Computed values

With DFT (r2SCAN), we obtain for Co9Cu2Pd in Immm a heat of formation of 0.07 eV per atom.